{"formula": "Sn on Ga's site with added H near the interface of amorphous Al2O3 on amorphous InGa3Zn2O8", "case": "6.3 Å into the amorphous InGa3Zn2O8 from interface 1", "xc": "r2SCAN meta-GGA", "remark": "one site in one model; includes a wider rearrangement of the stack; its depth differs with its charge; not checked against measurements", "binding energy versus interstitial H 5.5 Å into amorphous InGa3Zn2O8, positive if bound, p-type limit with EF at the a-InGa3Zn2O8 VBM [eV]": 0.02, "hydrogen binding energy with respect to interstitial H 5.5 Å into amorphous InGa3Zn2O8 (positive = bound), Fermi level in the middle of the amorphous InGa3Zn2O8 band gap [eV]": 0.02, "binding energy of H relative to interstitial H at 5.5 Å into the amorphous InGa3Zn2O8, positive for bound, EF at the a-InGa3Zn2O8 CBM [eV]": 0.02}